GFN1-xTB (tight binding) predicts that Cu8Ru (I4/mmm) (remark: without LO-TO splitting) has a highest phonon wavenumber at q = 0 (without LO–TO splitting) of 146 1/cm.